Computed values

Task: estimate the DFT (r2SCAN) result for MoW3Si4Ge4 (Immm).
Answer: density 10.20 g/cm3, mean NN distance 2.620 Å, unit-cell edge length a 4.629 Å, unit cell dimension b 7.994 Å, lattice constant c 9.240 Å and Mo–neighbour distance averaged over the 10 closest atoms 2.664 Å

Task: estimate the DFT (r2SCAN) result for PdPt2Pb7 (Fmm2).
Answer: density 12.69 g/cm3, mean NN distance 2.916 Å, unit-cell edge length a 10.20 Å, unit cell dimension b 14.13 Å, lattice constant c 14.14 Å and Pt–neighbour distance averaged over the 9 closest atoms 3.000 Å

Task: estimate the DFT (r2SCAN) result for AgAuCd4Ga2O8 (C2).
Answer: density 7.035 g/cm3, mean NN distance 1.996 Å, unit-cell edge length a 6.857 Å, unit cell dimension b 10.22 Å, lattice constant c 6.884 Å and ∠(a, c) of the conventional cell 90.07 deg

Task: estimate the DFT (r2SCAN) result for Ba2In5Ga3 (P-4m2).
Answer: density 6.457 g/cm3, mean NN distance 2.969 Å, unit-cell edge length a 4.826 Å, lattice constant c 11.68 Å and Ga–neighbour distance averaged over the 4 closest atoms 2.772 Å